With DFT (r2SCAN), we obtain for an O vacancy near the interface of amorphous SiO2 on β-Ga2O3(-201) (5.8 Å into the amorphous SiO2 from interface 2, at a site bonded to 2 Si) (remark: one site in one model; a metastable level in HSE06; not converged with the cell's size; the same calculation in HSE06 missed its lab check) a defect transition energy (+2/+1) measured upward from the top of the β-Ga2O3 valence band of 2.59 eV and a defect transition energy (+1/0) measured upward from the top of the β-Ga2O3 valence band of 1.01 eV.
With HISS, we obtain for interstitial O near the interface of amorphous Al2O3 on β-Ga2O3(-201) (3.1 Å into the amorphous Al2O3 from interface 1, bonded to 2 Al + 1 O at charge +2, bonded to 3 Al at charge -2) (remark: one site in one model; its depth differs with its charge; the same calculation in HSE06 missed its lab check) a defect transition energy (+2/+1) measured upward from the top of the β-Ga2O3 valence band of 1.58 eV and a defect transition energy (+1/0) measured upward from the top of the β-Ga2O3 valence band of 2.78 eV.